At the r2SCAN+rVV10 level, RbAmS4 in P4/nbm shows a magnitude of m_s(Am) with SOC of 5.74 μ_B and a net spin magnetic moment including spin–orbit interaction of 5.84 μB per formula unit.

According to r²SCAN, Ta2CoRhGe2 in Pm, #6 has a number of electrons in occupied 5d states per Ta atom of 3.9, a VBM-referenced center of mass of the occupied Ta 5d partial DOS of -2.30 eV, a number of electrons in occupied 3d states per Co atom of 7.9, a VBM-referenced center of mass of the occupied Co 3d partial DOS of -1.86 eV, a number of electrons in occupied 4d states per Rh atom of 8.2 and a VBM-referenced center of mass of the occupied Rh 4d partial DOS of -3.28 eV.

According to r²SCAN, Nb2Ru5GaSi2 in P4/mbm, #127 has a Drude plasma energy ħΩ_p of 2.99 eV, a Fermi velocity v_F (rms) of 4.19 ×10⁵ m/s, a product of resistivity and mean free path of 24.3 ×10⁻¹⁶ Ω m², a smallest intraband plasma frequency of 1.45 eV, a largest principal value of ω_p of 4.75 eV and a resistivity × MFP along the best axis of 10.3 ×10⁻¹⁶ Ω m².

At the HSE level, saltonseaite (K3NaMnCl6) shows a calculated band gap E_g of 5.50 eV.

At the r2SCAN+rVV10 level, PaBrCl3 in C2/m, #12 shows a VBM-referenced center of mass of the occupied Cl 3p partial DOS of -3.99 eV.

According to r²SCAN, LaMgPdGa2 in Imm2, #44 has a first-neighbor distance r(Pd–Ga) of 2.51 angstrom, a first-neighbor distance r(Mg–Pd) of 2.60 angstrom and a first-neighbor distance r(La–Ga) of 3.26 angstrom.

According to r²SCAN, Ca2LaRh2 in Immm, #71 has a C11 of 118 GPa, a C12 of 69.4 GPa, a C13 of 47.3 GPa, a C22 of 103 GPa, a C23 of 21.7 GPa and a C33 of 55.1 GPa.

At the r²SCAN level, Ca2Pt4Zn3Ga in P-4m2, #115 shows a V_zz(Ca) of 0.73 ×10²¹ V/m², a quadrupole asymmetry parameter for calcium of 0.27, an absolute value of the nuclear quadrupole coupling constant of calcium of 0.720 MHz, a highest nuclear quadrupole resonance frequency of calcium of 0.153 MHz, a V_zz(Ga) of -0.08 ×10²¹ V/m² and a quadrupole asymmetry parameter for gallium of 0.00.

According to r²SCAN, La4MgIn12 in Im-3m, #229 has an avg. Bader charge (La) of 1.33 e, an avg. Bader charge (Mg) of 1.46 e and an avg. Bader charge (In) of -0.56 e.

At the r2SCAN shifted to the HSE06 gap level, NaLiPd2F6 in R3, #146 shows a n_⊥c (λ = 589 nm) of 1.79 and a refractive index at 589 nm for light polarized along c of 1.83.

According to r²SCAN, La8CoIn2 in C2/m, #12 has an avg. Bader charge (La) of 0.66 e, an avg. Bader charge (Co) of -1.75 e and an avg. Bader charge (In) of -1.78 e.

According to r²SCAN, CuAlHfS4 in Imma, #74 has an avg. Bader charge (Cu) of 0.60 e, an avg. Bader charge (Al) of 2.35 e, an avg. Bader charge (Hf) of 2.25 e and an avg. Bader charge (S) of -1.30 e.